[HSE06 hybrid DFT] Tm2Ti2O7 (Fd-3m), Ti on Tm's site (remark: 4f levels left out): transition level above valence band (+1/0) = 3.36 eV, transition level below conduction band (+1/0) = 1.05 eV
[HSE06 hybrid DFT] Pb2ZrTiO6 (R3m), As on Ti's site: transition level above valence band (+1/-1) = 2.52 eV, transition level below conduction band (+1/-1) = 1.38 eV
[DD-RSH-CAM] Bi2Se3 (C2/m), vacancy on the Se sublattice (VSe), Wyckoff position 4i (0.43, 0, 0.14) (remark: further charges may be stable): transition level above valence band (+2/+1) = 0.80 eV, transition level below conduction band (+2/+1) = 0.00 eV, transition level above valence band (+1/0) = 0.80 eV, transition level below conduction band (+1/0) = 0.00 eV
[r²SCAN with HSE06 band edges] monoclinic ZrO2 (P2_1/c), interstitial Mo (Mo(i)) (remark: further charges may be stable): transition level above valence band (+3/+2) = 2.77 eV, transition level below conduction band (+3/+2) = 2.44 eV, transition level above valence band (+2/+1) = 3.37 eV, transition level below conduction band (+2/+1) = 1.84 eV, transition level above valence band (+1/0) = 4.10 eV, transition level below conduction band (+1/0) = 1.10 eV